DFT results

Compound, Space group, Case, Functional, Result
delta-AuSn, P63/mmc, +0.75% uniaxial strain along [0001], r²SCAN, N(E) within ~0.2 eV of EF 0.319 states/eV per atom; avg. Fermi velocity vF 12.01 10⁵ m/s
AuW3, Pm-3n, -, HSE06, N(E) within ~0.2 eV of EF 0.490 states/eV per atom
Fe2CaSi2, I4/mmm, [001] axis strained uniaxially by -3%, LDA, N(E) within ~0.2 eV of EF 0.734 states/eV per atom; maximum site-projected spin moment 0.000 μ_B; strain-induced change in total energy 4.309 meV atom⁻¹; longitudinal stress in uniaxial tension (+) or compression (−) -3.664 GPa
Ti5Ir3, Im-3m, -, HSE12s, N(E) within ~0.2 eV of EF 0.696 states/eV per atom; Voigt–Reuss–Hill shear modulus 74.47 GPa; Hill Young's modulus EH 201.2 GPa; elastic stiffness constant C11 306.3 GPa; elastic stiffness constant C12 184.1 GPa; elastic stiffness constant C44 85.00 GPa
Ta2MoS2Se4, P3m1, -, TPSS, N(E) within ~0.2 eV of EF 0.531 states/eV per atom
Cd3MgSr2, Cm, fixed Sr2MgAl3 cell, PBEsol, N(E) within ~0.2 eV of EF 0.696 states/eV per atom; Voigt–Reuss–Hill shear modulus 15.27 GPa; Hill Young's modulus EH 41.56 GPa; Poisson's ratio (Hill) 0.361; longitudinal acoustic velocity (polycrystalline average) 3.509 km s⁻¹; vt (polycrystal) 1.636 km s⁻¹
Ga5N3As2, Cm, -, r²SCAN, N(E) within ~0.2 eV of EF 0.034 states/eV per atom
AlIn2As2Sb, P-3m1, (0001) plane strained biaxially by -1%, PBEsol, N(E) within ~0.2 eV of EF 0.457 states/eV per atom; strain-induced change in total energy 1.305 meV atom⁻¹; mean biaxial stress (tension positive) -0.875 GPa
Co3Ti5, P4/mmm, under 12 GPa, MS1, N(E) within ~0.2 eV of EF 0.685 states/eV per atom; degree of spin polarisation around EF 19.02 %; maximum site-projected spin moment 1.173 μ_B
Mn2Au5Sb, I4/mmm, -, r²SCAN+rVV10, N(E) within ~0.2 eV of EF 0.363 states/eV per atom; maximum site-projected spin moment 4.315 μ_B
C40 TaSi2, P6422, [11-20] axis strained uniaxially by +2%, HSEsol, N(E) within ~0.2 eV of EF 0.255 states/eV per atom
Al2CuNi3, P3m1, -, HSE06, N(E) within ~0.2 eV of EF 0.404 states/eV per atom; Voigt–Reuss–Hill shear modulus 53.38 GPa; Hill Young's modulus EH 142.8 GPa; elastic stiffness constant C11 219.4 GPa; elastic stiffness constant C12 102.9 GPa; elastic stiffness constant C13 97.54 GPa
Ni2B, I4/mcm, [001] axis strained uniaxially by -0.5%, r²SCAN, N(E) within ~0.2 eV of EF 0.590 states/eV per atom; strain-induced change in total energy 0.198 meV atom⁻¹; longitudinal stress in uniaxial tension (+) or compression (−) -1.515 GPa
TiIr3Ga2, P4/mmm, at 5 GPa, r²SCAN-L, N(E) within ~0.2 eV of EF 0.368 states/eV per atom
AgAuTi, I4mm, -, r²SCAN, N(E) within ~0.2 eV of EF 0.463 states/eV per atom; avg. Fermi velocity vF 3.491 10⁵ m/s; degree of spin polarisation around EF 39.62 %; maximum site-projected spin moment 0.550 μ_B
PdFe2Ti3, P4/mmm, "+3% biaxial strain in (001), no Poisson relaxation", SG4, N(E) within ~0.2 eV of EF 0.820 states/eV per atom; strain-induced change in total energy 28.11 meV atom⁻¹; mean biaxial stress (tension positive) 10.86 GPa
SeO2, P42/mnm, -, optB88-vdW, N(E) within ~0.2 eV of EF 0.090 states/eV per atom; Voigt–Reuss–Hill shear modulus 48.73 GPa; Hill Young's modulus EH 131.0 GPa; relative total energy (P1 phase taken as zero) 172.6 meV atom⁻¹; Poisson's ratio (Hill) 0.344
AlNi2Li, P4/mmm, -, r²SCAN+rVV10, N(E) within ~0.2 eV of EF 0.391 states/eV per atom; avg. Fermi velocity vF 4.833 10⁵ m/s
CrTiHf2N4, Pmm2, (100) plane strained biaxially by +0.8%, PBEsol, N(E) within ~0.2 eV of EF 0.386 states/eV per atom; degree of spin polarisation around EF 0.15 %; maximum site-projected spin moment 2.146 μ_B; strain-induced change in total energy 1.973 meV atom⁻¹; mean biaxial stress (tension positive) 4.348 GPa
Al3As2Sb, P-3m1, -, HSE06, N(E) within ~0.2 eV of EF 0.246 states/eV per atom
Ta6InBi, Pm-3, -, HSE06, N(E) within ~0.2 eV of EF 0.658 states/eV per atom
MoVP2, P63/mmc, fixed MnMoP2 cell, PBEsol, N(E) within ~0.2 eV of EF 0.549 states/eV per atom; Voigt–Reuss–Hill shear modulus 142.4 GPa; Hill Young's modulus EH 358.4 GPa; elastic stiffness constant C11 333.3 GPa; elastic stiffness constant C12 132.9 GPa; elastic stiffness constant C13 228.1 GPa
Rh2RuHf3, P4/mmm, -, MGGAC, N(E) within ~0.2 eV of EF 0.720 states/eV per atom
CoTi5, Cmmm, -, r²SCAN, N(E) within ~0.2 eV of EF 1.195 states/eV per atom; Voigt–Reuss–Hill shear modulus 56.46 GPa; Hill Young's modulus EH 148.2 GPa; Poisson's ratio (Hill) 0.312; longitudinal acoustic velocity (polycrystalline average) 6.262 km s⁻¹; vt (polycrystal) 3.271 km s⁻¹